At the r²SCAN level, Hf2Rh2Cu2InAl (space group P-4m2) shows an electrons per atom (filled shells, In 5s) of 1.1, a band centre from the Fermi level (filled shells, In 5s) of -6.73 eV, an electrons per atom (filled shells, In 5p) of 2.6, a band centre from the Fermi level (filled shells, In 5p) of -3.28 eV, an electrons per atom (filled shells, Al 3p) of 2.5 and a band centre from the Fermi level (filled shells, Al 3p) of -3.32 eV.
At the r2SCAN+U level, W₄O₁₀(PO₄) (space group P2₁2₁2₁) shows an electrons per atom (filled shells, W 5d) of 3.0, a band centre from the Fermi level (filled shells, W 5d) of -6.49 eV, an electrons per atom (filled shells, P 3p) of 1.0, a band centre from the Fermi level (filled shells, P 3p) of -7.50 eV, an electrons per atom (filled shells, O 2p) of 4.9 and a band centre from the Fermi level (filled shells, O 2p) of -5.03 eV.
According to r2SCAN+rVV10, Ba₂AlAsSe₅ (space group Pnma) has an electrons per atom (filled shells, Ba 5p) of 6.0, a band centre from the valence band top (filled shells, Ba 5p) of -12.12 eV, an electrons per atom (filled shells, Al 3p) of 1.8, an electrons per atom (filled shells, As 4s) of 1.8, a band centre from the valence band top (filled shells, As 4s) of -9.82 eV and an electrons per atom (filled shells, As 4p) of 2.8.
According to r²SCAN, ZrRuRhIn (space group F4̄3m) has an electrons per atom (filled shells, Zr 4d) of 2.8, a band centre from the Fermi level (filled shells, Zr 4d) of -3.00 eV, an electrons per atom (filled shells, Ru 4d) of 7.5, a band centre from the Fermi level (filled shells, Ru 4d) of -2.28 eV, an electrons per atom (filled shells, Rh 4d) of 8.3 and a band centre from the Fermi level (filled shells, Rh 4d) of -3.04 eV.
At the r²SCAN level, TlIO4 (space group I41/a) shows an electrons per atom (filled shells, Tl 6s) of 1.9, a band centre from the valence band top (filled shells, Tl 6s) of -1.82 eV, an electrons per atom (filled shells, Tl 6p) of 0.5, a band centre from the valence band top (filled shells, Tl 6p) of -3.31 eV, an electrons per atom (filled shells, I 5p) of 1.6 and a band centre from the valence band top (filled shells, I 5p) of -5.56 eV.
According to r²SCAN, Sr₂Ag₄ZnSn₃ (space group P4̄m2) has an electrons per atom (filled shells, Sn 5p) of 3.6 and a band centre from the Fermi level (filled shells, Sn 5p) of -2.30 eV.
At the r2SCAN+U+rVV10 level, BaCu₂MnBr₈ (space group C2/m) shows an electrons per atom (filled shells, Br 4p) of 5.6 and a band centre from the valence band top (filled shells, Br 4p) of -2.06 eV.
At the r²SCAN level, GdAuZn2 (space group Cmcm) shows an electrons per atom (filled shells, Gd 5d) of 2.7, a band centre from the Fermi level (filled shells, Gd 5d) of -2.37 eV, an electrons per atom (filled shells, Gd 4f) of 7.1, a band centre from the Fermi level (filled shells, Gd 4f) of -5.51 eV, an electrons per atom (filled shells, Au 5d) of 9.6 and a band centre from the Fermi level (filled shells, Au 5d) of -5.04 eV.
According to r2SCAN+rVV10, C19H14Au2Cl2NP (space group P-1) has an electrons per atom (filled shells, C 2p) of 2.9, a band centre from the valence band top (filled shells, C 2p) of -4.44 eV, an electrons per atom (filled shells, P 3p) of 2.7, a band centre from the valence band top (filled shells, P 3p) of -4.40 eV, an electrons per atom (filled shells, Cl 3p) of 5.6 and a band centre from the valence band top (filled shells, Cl 3p) of -1.52 eV.
According to r²SCAN, Ca2Cu3AgGe4 (space group P-4m2) has an electrons per atom (filled shells, Ge 4p) of 3.4 and a band centre from the Fermi level (filled shells, Ge 4p) of -2.93 eV.
At the r2SCAN+U level, FePaSi₂O₈ (space group I4̄m2) shows an electrons per atom (filled shells, Fe 3d) of 5.6, a band centre from the valence band top (filled shells, Fe 3d) of -6.27 eV, an electrons per atom (filled shells, Pa 6d) of 1.6, a band centre from the valence band top (filled shells, Pa 6d) of -3.70 eV, an electrons per atom (filled shells, Pa 5f) of 1.4 and a band centre from the valence band top (filled shells, Pa 5f) of -2.26 eV.
At the r²SCAN level, Mg₂Ni₃Ge (space group P6₃/mmc) shows an electrons per atom (filled shells, Ni 3d) of 9.0, a band centre from the Fermi level (filled shells, Ni 3d) of -1.87 eV, an electrons per atom (filled shells, Ge 4s) of 1.6, a band centre from the Fermi level (filled shells, Ge 4s) of -9.37 eV, an electrons per atom (filled shells, Ge 4p) of 3.5 and a band centre from the Fermi level (filled shells, Ge 4p) of -4.15 eV.
At the r²SCAN level, Fr₂AgBiF₆ (space group Fm3̄m) shows an electrons per atom (filled shells, F 2p) of 5.7 and a band centre from the valence band top (filled shells, F 2p) of -3.96 eV.
According to r²SCAN, ScMgRhIr (space group F4̄3m) has an electrons per atom (filled shells, Sc 3d) of 1.9, a band centre from the Fermi level (filled shells, Sc 3d) of -2.48 eV, an electrons per atom (filled shells, Rh 4d) of 8.6, a band centre from the Fermi level (filled shells, Rh 4d) of -2.20 eV, an electrons per atom (filled shells, Ir 5d) of 8.4 and a band centre from the Fermi level (filled shells, Ir 5d) of -2.30 eV.
According to r²SCAN, ZnGeAsP (space group R3m) has an electrons per atom (filled shells, Zn 3d) of 10, a band centre from the Fermi level (filled shells, Zn 3d) of -7.19 eV, an electrons per atom (filled shells, Ge 4s) of 1.3, a band centre from the Fermi level (filled shells, Ge 4s) of -10.02 eV, an electrons per atom (filled shells, Ge 4p) of 2.4 and an electrons per atom (filled shells, As 4s) of 1.7.
According to r²SCAN, Pt₇InAs₂ (space group I4/mmm) has an electrons per atom (filled shells, As 4s) of 1.6, a band centre from the Fermi level (filled shells, As 4s) of -12.70 eV, an electrons per atom (filled shells, As 4p) of 3.4 and a band centre from the Fermi level (filled shells, As 4p) of -5.75 eV.